{"formula": "RuAl(110) (clean surface)", "case": "surface Ru atom (bonded to 6 Al and 4 Ru, and to C and Si of the adsorbate; 0.2 Å above the adsorbate-free surface's top heavy atom) beside reacted SiMe3Cl (split into C2H6Si (on Ru), CH3 (on Ru) and Cl (on Al and Ru)), surface coverage 1.00 nm⁻²", "xc": "RPBE ΔSCF on r²SCAN+rVV10 geometries", "remark": "its lab check passed, but had no case like this; its calibration, in a metal, may not carry over; other products may be lower", "binding energy of the Ru 3d5/2 photoemission line (zero at the Fermi level, calibrated using one measured line) [eV]": 279.14}